First-principles data

- amorphous Zn0.39Si0.28W0.2Ga0.13O1.745: r2SCAN with HSE06's shift (remark: a learned potential made the glass) theoretical E_g (Tauc) 4.33 eV, refractive index at 633 nm 1.756
- amorphous SiBOxNy (Si:B = 78:22, O:N = 84:16): r2SCAN with HSE06's shift (remark: a learned potential made the glass) theoretical E_g (Tauc) 5.73 eV, refractive index at 633 nm 1.555
- amorphous Sb60Te40: r2SCAN with HSE06's shift (remark: a learned potential made the glass; this method failed a lab check: Tauc gap, between like materials) theoretical E_g (Tauc) 0.448 eV
- amorphous Ge42S38Te20: r2SCAN with HSE06's shift (remark: a learned potential made the glass; this method failed a lab check: Tauc gap, between like materials) theoretical E_g (Tauc) 0.969 eV
- amorphous P11Se89: r2SCAN with HSE06's shift (remark: a learned potential made the glass; this method failed a lab check: Tauc gap, between like materials) theoretical E_g (Tauc) 1.55 eV
- amorphous Si40B36Al24 oxynitride with 30% N: r2SCAN with HSE06's shift (remark: a learned potential made the glass) theoretical E_g (Tauc) 5.46 eV, refractive index at 633 nm 1.676
- amorphous Nb0.73Ge0.27O2.365: r2SCAN with HSE06's shift (remark: a learned potential made the glass) theoretical E_g (Tauc) 4.35 eV, refractive index at 633 nm 1.962
- amorphous Si79Al13Y8 oxynitride with 35% N: r2SCAN with HSE06's shift (remark: a learned potential made the glass) theoretical E_g (Tauc) 5.08 eV, refractive index at 633 nm 1.720
- amorphous Zr0.56Bi0.27Ti0.12Ge0.05O1.865: r2SCAN with HSE06's shift (remark: a learned potential made the glass) theoretical E_g (Tauc) 3.90 eV, refractive index at 633 nm 2.247
- amorphous Si0.63B0.23Al0.14O1.815: r2SCAN with HSE06's shift (remark: a learned potential made the glass) theoretical E_g (Tauc) 7.25 eV, refractive index at 633 nm 1.494
- amorphous Ti70Bi19La11 oxide: r2SCAN with HSE06's shift (remark: a learned potential made the glass) theoretical E_g (Tauc) 3.83 eV, refractive index at 633 nm 2.391
- amorphous HfZrYOxNy (Hf:Zr:Y = 71:20:9, O:N = 50:50): r2SCAN with HSE06's shift (remark: a learned potential made the glass) theoretical E_g (Tauc) 3.10 eV, refractive index at 633 nm 2.488
- amorphous SiAlSrOxNy (Si:Al:Sr = 79:13:8, O:N = 40:60): r2SCAN with HSE06's shift (remark: a learned potential made the glass) theoretical E_g (Tauc) 4.99 eV, refractive index at 633 nm 1.839
- amorphous Si59K21Al10B10 oxide: r2SCAN with HSE06's shift (remark: a learned potential made the glass) theoretical E_g (Tauc) 6.77 eV, refractive index at 633 nm 1.478
- amorphous Ge26Te74: r2SCAN with HSE06's shift (remark: a learned potential made the glass; this method failed a lab check: Tauc gap, between like materials) theoretical E_g (Tauc) 0.604 eV
- amorphous SiAlYOxNy (Si:Al:Y = 59:35:6, O:N = 70:30): r2SCAN with HSE06's shift (remark: a learned potential made the glass) theoretical E_g (Tauc) 5.09 eV, refractive index at 633 nm 1.743